## ZrWSi (space group P-62m, #189)
MACE-MPA-0 (machine-learned potential) results
energy of formation: -0.60 eV/atom

## NaMnP (space group P4/nmm, #129)
DFT-PBE results
energy of formation: -0.46 eV/atom

## ScInGeSiO7 (space group P1)
LAK results
remark: doubtful: it includes the strain energy of another functional's geometry
energy of formation: -2.71 eV/atom

## Mg2Cd2HgTeSe4 (space group C2)
DFT-r2SCAN results
energy of formation: -0.87 eV/atom

## TaNb3P4 (space group C2, #5)
DFT-PBEsol results
energy of formation: -1.09 eV/atom

## L21 ScCu2In
DFT-PBE results
energy of formation: -0.32 eV/atom

## MgCdPb2O4 (space group I4mm, #107)
rVV10 results
energy of formation: -1.39 eV/atom

## B2CSe (space group R3m, #160), sheet, 1-layer slab
DFT (LDA) results
remark: doubtful: it includes the strain energy of another functional's geometry
energy of formation: 0.28 eV/atom

## In2GaP3 (space group P3m1, #156)
PET-OMAD-S (machine-learned potential) results
energy of formation: -0.24 eV/atom

## Sc3Al2InN6 (space group Cm, #8)
DFT-r2SCAN results
energy of formation: -1.45 eV/atom

## TiPdNi2Si4 (space group Pm, #6)
DFT-PBE results
remark: doubtful: it includes the strain energy of another functional's geometry
energy of formation: -0.38 eV/atom

## TaCl4 (space group C2/m, #12)
PBE+D3(BJ) results
energy of formation: -1.43 eV/atom
experimental value: formation enthalpy = -705 kJ/mol (monoclinic, 298 K)

## GaAl3B2N6 (space group Cm, #8)
vdW-DF-cx results
remark: doubtful: it includes the strain energy of another functional's geometry
energy of formation: -1.11 eV/atom

## HfTaS2Te2 (space group P2/m, #10)
MACE-MPA-0 (machine-learned potential) results
remark: doubtful: it includes the strain energy of another functional's geometry
energy of formation: -0.92 eV/atom

## Pd3PtTe4 (space group P-3m1)
DFT (LDA) results
remark: doubtful: it includes the strain energy of another functional's geometry
energy of formation: -0.34 eV/atom

## Ta3MoCo2 (space group Fmm2, #42)
vdW-DF-cx results
remark: doubtful: it includes the strain energy of another functional's geometry
energy of formation: -0.21 eV/atom

## orthorhombic InS (space group Pnnm, #58)
DFT-PBE results
remark: doubtful: it includes the strain energy of another functional's geometry
energy of formation: -0.49 eV/atom
experimental value: formation enthalpy = -138.1 kJ/mol (298.15 K)

## InGaSeS, sheet
PBE+D4 results
remark: doubtful: it includes the strain energy of another functional's geometry
energy of formation: -0.49 eV/atom

## Ta3CrSe8, sheet
MACE-MPA-0 (machine-learned potential) results
energy of formation: -0.72 eV/atom

## InAlO3 (space group R3c, #161)
revPBE+D3(BJ) results
remark: doubtful: it includes the strain energy of another functional's geometry
energy of formation: -2.25 eV/atom

## AuAgAl (space group R3m, #160)
MACE-MPA-0 (machine-learned potential) results
energy of formation: -0.16 eV/atom

## Nb2Rh5Cu2Al5 (space group P4mm, #99)
DFT-PBE results
remark: doubtful: it includes the strain energy of another functional's geometry
energy of formation: -0.66 eV/atom

## Ta2O5 (space group Pmmn, #59)
vdW-DF results
remark: doubtful: it includes the strain energy of another functional's geometry
energy of formation: -3.05 eV/atom
experimental value: Ta2O5 (phase not stated): formation enthalpy = -2031.8 kJ/mol

## Co2GeSi (space group P21, #4)
DFT-PBEsol results
remark: doubtful: it includes the strain energy of another functional's geometry
energy of formation: -0.49 eV/atom

## full-Heusler TiFe2Sn
DFT-PBE results
remark: doubtful: it includes the strain energy of another functional's geometry
energy of formation: -0.25 eV/atom

## Mg2Sn2As3 (space group R3m)
DFT-r2SCAN results
remark: doubtful: it includes the strain energy of another functional's geometry
energy of formation: -0.26 eV/atom

## SnSSe (space group C2/m, #12)
DFT (LDA) results
energy of formation: -0.40 eV/atom

## Hf2CSi (space group Imm2)
SevenNet-0 (machine-learned potential) results
energy of formation: -0.43 eV/atom

## Cd4S3O (space group P-43m, #215)
PBE+D3(BJ) results
energy of formation: -0.76 eV/atom

## CoNiSi4 (space group P4/mmm, #123)
BLYP results
remark: doubtful: it includes the strain energy of another functional's geometry
energy of formation: -0.15 eV/atom

## PbSnI6 (space group R3, #146), sheet, 1-layer slab
DFT (LDA) results
remark: doubtful: it includes the strain energy of another functional's geometry
energy of formation: -0.71 eV/atom

## Mo2C (space group Pbcn, #60)
DFT-PBEsol results
energy of formation: -0.21 eV/atom
experimental value: formation enthalpy = -52.3 kJ/mol (orthorhombic, 298 K)